Within DFT-r2SCAN, CaMg3GeN4 [I41/a] is found to have an electron mass (in the ab plane) of 0.28 m_e and an electron mass (along c) of 0.31 m_e. Ba3SiO3(PO4)(OH) [C2] was studied in DFT-r2SCAN, where its field gradient Vzz (H) equals 2.99 ×10²¹ V/m², its field gradient's asymmetry (H) equals 0.06, its quadrupole coupling size (H) equals 0.207 MHz, its highest NQR line (H) equals 0.158 MHz, its field gradient Vzz (Si) equals 4.69 ×10²¹ V/m² and its field gradient's asymmetry (Si) equals 0.06. Ta$_{2}$Cr$_{2}$CoNi [Amm2, No. 38] was studied in DFT-r2SCAN, where its quadrupole coupling size (Ni) equals 4.48 MHz and its highest NQR line (Ni) equals 2.32 MHz. GdTa$_{4}$O$_{12}$ [Pm, No. 6] was studied in DFT-r2SCAN, where its energy above hull equals 98 meV/atom, its cohesive energy equals 7.17 eV/atom, its density equals 7.69 g/cm³ and its formation energy with spin-orbit coupling equals -3.057 eV/atom. Within r2SCAN+SOC, KBaOF [R3m, No. 160] is found to have a r2SCAN gap with the coupling of 3.76 eV. sulvanite Cu$_{3}$VS$_{4}$ [P$\bar{4}$3m, No. 215] was studied in DFT-r2SCAN, where its mean Bader basin volume (Cu) equals 13.5 Å³, its mean Bader basin volume (V) equals 9.0 Å³ and its mean Bader basin volume (S) equals 26.5 Å³. BaIn$_{2}$PaBr$_{8}$ [P2/m, No. 10] was studied in r2SCAN+rVV10, where its volume equals 36.7 Å³ per atom. Ni$_{8}$Ir$_{2}$Zn [C2/m, No. 12] was studied in DFT-r2SCAN, where its computed band gap equals 0.00 eV.